{"compound": "Na3CuH4", "space_group": "Pmn21", "method": "r2SCAN", "nearest neighbours (Cu–H) [Å]": 1.62, "nearest neighbours (Na–H) [Å]": 2.15}
{"compound": "IrNiRh", "space_group": "Imm2", "method": "r2SCAN", "electrons per atom (filled shells, Ni 3d)": 8.8, "band centre from the Fermi level (filled shells, Ni 3d) [eV]": -1.96, "electrons per atom (filled shells, Rh 4d)": 8.2, "band centre from the Fermi level (filled shells, Rh 4d) [eV]": -3.52, "electrons per atom (filled shells, Ir 5d)": 7.9, "band centre from the Fermi level (filled shells, Ir 5d) [eV]": -3.86}
{"compound": "Li3Y3VS8", "space_group": "R-3m", "method": "r2SCAN shifted to the HSE06 gap", "refractive index at 589 nm (across c)": 2.79, "refractive index at 589 nm (along c)": 2.55}
{"compound": "CrFeB", "space_group": "Fmmm", "method": "r2SCAN", "mean Bader charge (Cr) [e]": 0.66, "mean Bader charge (Fe) [e]": 0.22, "mean Bader charge (B) [e]": -0.88}
{"compound": "Mg5Ag2In2", "space_group": "Cmce", "method": "r2SCAN", "states at the Fermi level per eV per atom of its element (Ag 4d)": 0.026, "states at the Fermi level per eV per atom of its element (In 5s)": 0.085, "states at the Fermi level per eV per atom of its element (In 5p)": 0.66}
{"compound": "Co2MgNb2", "space_group": "P4/mbm", "method": "r2SCAN", "remark": "metallic, and in good metals electrons carry most of the heat", "bulk over shear modulus": 2.10, "longitudinal sound speed [km/s]": 5.78, "transverse sound speed [km/s]": 3.12, "mean sound speed [km/s]": 3.48, "Debye temperature [K]": 419, "minimum lattice thermal conductivity [W/(m K)]": 1.1}
{"compound": "B6Ni21W2", "space_group": "Fm-3m", "method": "r2SCAN", "colour CIELAB (L*)": 80, "colour CIELAB (a*)": 2, "colour CIELAB (b*)": 4, "colour CIELAB (C*)": 5}
{"compound": "Ca2Ga2H2O8Si", "space_group": "I-42m", "method": "r2SCAN", "distance to the next valence band [eV]": 0.00}
{"compound": "CoGa6Ir5", "space_group": "Cmmm", "method": "r2SCAN", "states at the Fermi level per eV per atom of its element (Co 3d)": 0.28, "states at the Fermi level per eV per atom of its element (Ir 5d)": 0.29, "states at the Fermi level per eV per atom of its element (Ga 4s)": 0.051, "states at the Fermi level per eV per atom of its element (Ga 4p)": 0.10}
{"compound": "AgAu2La3", "space_group": "P4/mmm", "method": "r2SCAN", "states at the Fermi level per eV per atom of its element (La 5d)": 0.99, "states at the Fermi level per eV per atom of its element (La 4f)": 0.13, "states at the Fermi level per eV per atom of its element (Ag 4d)": 0.063, "states at the Fermi level per eV per atom of its element (Au 5d)": 0.091}
{"compound": "AuCa3Ge3", "space_group": "C2/m", "method": "r2SCAN", "mean Bader charge (Ca) [e]": 1.38, "mean Bader charge (Au) [e]": -1.11, "mean Bader charge (Ge) [e]": -1.01}
{"compound": "MgScSn2", "space_group": "P4/mmm", "method": "r2SCAN", "field gradient Vzz (Sc) [×10²¹ V/m²]": -0.04, "field gradient Vzz (Mg) [×10²¹ V/m²]": 0.64, "field gradient's asymmetry (Mg)": 0.00, "quadrupole coupling size (Mg) [MHz]": 3.10, "highest NQR line (Mg) [MHz]": 0.929, "field gradient Vzz (Sn) [×10²¹ V/m²]": -16.0}